Computed values

Formula & Case & Functional & Remark & q (E_VBM ≤ EF ≤ E_CBM, Si₀.₇₅Ge₀.₂₅) [e] \\
\hline
interstitial O near the interface of SiO2 on Si0.75Ge0.25(001) strained to Si & 1.2 Å into the Si0.75Ge0.25 from interface 2, bonded to 2 Si at charge 0 & HSE06 & one site in one model; shallow levels aren't counted & 0.00 \\